Calculated properties

Formula & Symmetry & Case & Functional & Remark & Result \\
\hline
intermetallic Mg$_{2}$ZrPt$_{3}$ & #123 & neutral vacant platinum site (next to 8 Mg and 4 Pt), 24 atoms per supercell & HSE06 & - & density of states within about 0.4 eV of the Fermi level 0.406 states/eV per atom \\
TlF (thallium fluoride) & #59 & (010) face, 13.3 Å thick & WC & doubtful: it includes the strain energy of another functional's geometry & surface energy 0.19 J/m2 \\
TaV5Cr2 & I4/mmm & - & r2SCAN & - & formation energy 0.07 eV/atom \\
intermetallic In$_{4}$FeRu$_{3}$Ga$_{4}$ & #44 & - & PET-OMat-S (machine-learned potential) & - & elastic Debye temperature 247.5 K \\
TiTaC & P3m1 & - & PBEsol & doubtful: the cell is unstable against strain in DFT & elastic constant C11 423.9 GPa; elastic constant C12 104.4 GPa; elastic constant C13 92.18 GPa; elastic constant C33 391.3 GPa; elastic constant C44 -62.75 GPa \\
intermetallic Sc$_{5}$ZrAu$_{4}$ & #123 & (110) face, 9.4 Å thick & PBEsol & - & surface energy 1.28 J/m2 \\
modified-fluorite ruthenium dioxide & - & - & MS0 & - & density of states within about 0.4 eV of the Fermi level 0.461 states/eV per atom \\
calcium copper oxide Ca$_{3}$Cu$_{2}$O$_{5}$ & #71 & (010) face, 7.6 Å thick & WC & doubtful: the gap is so narrow that the bands may be crossed or inverted & calculated band gap 0.02 eV \\
VRh2Pt & Ama2 & - & PET-OMat-S (machine-learned potential) & without LO-TO splitting & highest zone-center phonon 241 cm-1 \\
calcium copper oxide CaCu$_{2}$O$_{3}$ & #59 & tantalum substituting for calcium, site fraction 1/8 & r2SCAN+SOC & doubtful: it includes the strain energy of another functional's geometry & substitution energy -0.72 eV \\
ScSH & #187 & (11$\bar{2}$0) face, 8.7 Å thick & r2SCAN & - & electron affinity 3.53 eV \\
beta-SeO2 & Pmc21 & Nb substituting for Se (site 1 of 2), 1 in 8 & r2SCAN & - & net spin moment of the cell 1 μB; largest spin moment on one atom 0.432 μB \\
magnesium zirconium titanium oxide Mg$_{2}$ZrTiO$_{6}$ & #146 & - & SevenNet-0+D3(BJ) (machine-learned potential) & - & volume 11.0 Å³/atom \\
SrRh2SiGe & Cmme & Al substituting for Si, 1 in 6 & rev-vdW-DF2 & doubtful: it includes the strain energy of another functional's geometry & substitution energy 0.20 eV \\
sodium gold zirconium telluride NaAu$_{3}$ZrTe$_{4}$ & #215 & neutral zirconium on the sodium site, 36 atoms per supercell & r2SCAN & doubtful: the moment doesn't fit the electron count, so bands are partly filled on this k-mesh & net spin moment of the cell 1.274 μB; largest spin moment on one atom 0.774 μB \\
tin zinc selenide SnZnSe$_{2}$ & #186 & neutral vacant selenium site (next to 3 Sn), 32-atom supercell, referenced to the pure elements & r2SCAN+D3(BJ) & - & formation energy 1.82 eV \\
In5AlPSb5 & P1 & neutral O interstitial, 36-atom cell & HISS & - & calculated widest gap near the Fermi level 0.904 eV; calculated gap between filled and empty levels 0.904 eV \\
intermetallic CaZn$_{4}$Al$_{2}$ & #139 & - & r2SCAN & - & volume 17.0 Å³/atom \\
Rb2KTaNb2O9 & P3m1 & - & PBEsol & - & elastic Debye temperature 342.8 K \\
TiGeO4 & - & (100) film, about 9 Å thick (on the ordered crystal's own axes), with Hf for the outermost Ti & TM & - & electron affinity 3.67 eV \\
yttrium rhodium antimonide YRhSb & #216 & (110) face, 6.9 Å thick & PET-OMat-S (machine-learned potential) & - & surface energy 0.99 J/m2 \\
Ir4Rh2Co2Al7Ga & R-3m & far pair & PBEsol & doubtful & density of states within about 0.4 eV of the Fermi level 0.386 states/eV per atom \\
Ca2Rh6B & Fm-3m & (111) surface, 4.7 Å film & HSE06 & - & density of states within about 0.2 eV of the Fermi level 0.801 states/eV per atom \\
NbRuRhAl & P4mm & (110) surface, 4.2 Å film & PBEsol & - & surface energy 2.26 J/m2 \\